Simulation summary

PBE+D3 gives the beta-Ge3N4(0001) surface [No. 176] (4.7 Å thick) (remark: doubtful: it includes the strain energy of another functional's geometry) a surface energy of 2.12 J/m2. PBEsol predicts that the tetragonal TiNbO4(100) surface [No. 119] (7.8 Å thick) has a surface energy of 0.67 J/m2. PBE gives the orthorhombic YTaSi2(010) surface [No. 26] (5.3 Å thick) (remark: doubtful: it includes the strain energy of another functional's geometry) a surface energy of 1.53 J/m2. PET-MAD-S 1.6 (machine-learned potential) gives the monoclinic Sc3In2N5(100) surface [No. 12] (9.3 Å thick) a surface energy of 3.07 J/m2. MEAM (force field) predicts that the face-centered cubic Al(001) surface (14.1 Å thick) has a surface energy of 0.85 J/m2. In experiments on Al (Fm-3m), the mean surface energy is 1.14 J/m² (at 23-32% of melting temperature, possibly oxidized surface, void annealing). PBE predicts that the (001) surface of rock-salt ScP [Fm-3m] (15.9 Å film) has a surface energy of 0.75 J/m2. r2SCAN predicts that the WC-type NbN(11-20) surface (8.8 Å thick) has a surface energy of 3.20 J/m2. WC predicts that the (0001) surface of rhombohedral Sb [R-3m] (11.0 Å film) (remark: doubtful: it includes the strain energy of another functional's geometry) has a surface energy of 0.28 J/m2. PBEsol predicts that the delta-TiH2(110) surface (14.1 Å thick) (remark: doubtful: it includes the strain energy of another functional's geometry) has a surface energy of 1.88 J/m2. PBE gives the (010) surface of K2PbSiTe4 [C2/m] (10.5 Å film) a surface energy of -0.01 J/m2. PBE predicts that the monoclinic Cd4SSeTe2(010) surface [No. 8] (6.6 Å thick) (remark: doubtful: it includes the strain energy of another functional's geometry) has a surface energy of 0.23 J/m2. SevenNet-0 (machine-learned potential) gives the trigonal TiMoN2(10-10) surface [No. 164] (7.4 Å thick) a surface energy of 1.23 J/m2. PBEsol predicts that the cubic Sr2FeH6(111) surface [No. 225] (4.3 Å thick) (remark: doubtful) has a surface energy of 0.53 J/m2. EAM (force field) gives the MoSi2-type Au2Al(110) surface [No. 139] (11.7 Å thick) a surface energy of 0.91 J/m2. PBE predicts that the trigonal InGaAl2N4(11-20) surface [No. 156] (4.9 Å thick) has a surface energy of 1.64 J/m2. MACE-MPA-0 (machine-learned potential) gives the CaC2-type BaO2(001) surface (13.5 Å thick) a surface energy of 0.40 J/m2.